{"compound": "CsCl-type LuIr", "system": "+1% biaxial strain parallel to (001)", "method": "r2SCAN", "density [g cm⁻³]": 16.14, "mean nearest-neighbour (NN) spacing [angstrom]": 2.906, "min. Ir–1NN distance [angstrom]": 2.906, "longest Ir–X distance (X = first-shell neighbor) [angstrom]": 2.906, "out-of-plane strain ε⊥ for the (001) orientation [%]": -0.800}
{"compound": "AgScNb2O7", "space_group": "I-4m2, tetragonal", "system": "at 2.5 gigapascals", "method": "r2SCAN+rVV10", "atomic volume [Å3/atom]": 14}
{"compound": "InGaZnO4", "space_group": "R3m, rhombohedral", "system": "-0.75% biaxial strain parallel to (0001)", "method": "PET-OMAD-S+D3(BJ) (machine-learned potential)", "ΔE vs. the undeformed cell [meV per atom]": 1.113, "average in-plane normal stress (+ tensile, − compressive) [GPa]": -2.111}
{"compound": "NbW2CN2", "space_group": "C2, monoclinic", "method": "r2SCAN", "atomic volume [Å3/atom]": 10}
{"compound": "Cd2V2O7", "space_group": "C2/m, monoclinic", "system": "-3.6% biaxial strain parallel to (001)", "method": "GW (G0W0@PBE)", "calculated bandgap energy [eV]": 4.2}
{"compound": "ThCr2Si2-type BaCo2As2", "method": "PBEsol", "net magnetic moment μ [μB/atom]": 0.1}
{"compound": "SiO2", "space_group": "I4_1/amd, tetragonal", "system": "at 8 gigapascals", "method": "r2SCAN", "calculated bandgap energy [eV]": 7.2, "expt.": "SiO2 (phase not stated) at ambient pressure: band gap 9.0 eV (300 K)"}
{"compound": "ordered Pd2Ge0.5Si0.5", "space_group": "Pmc2_1, orthorhombic", "method": "SevenNet-l3i5 (machine-learned potential)", "bulk modulus B0 [GPa]": 154}